Zr3PtRh2Zn3 [P-62m] was studied in DFT-PBEsol, where its ΔEf equals -0.69 eV/atom.
tetragonal H4NBr was studied in r2SCAN+D3(BJ) (remark: without LO-TO splitting), where its highest optical phonon frequency at Γ equals 3268 cm-1. When H4NBr (phase II, disordered cubic (CsCl type), P-43m) is measured, the highest zone-centre phonon is 3135 cm⁻¹ (single crystal, 300 K, F2 N-H stretch (nu3), highest Raman-active fundamental, Raman scattering).